Calculated properties

Q: What does r2SCAN give for ThPaPt₂ (P2₁/m, no. 11)?
A: The volume is 24.3 Å³ per atom.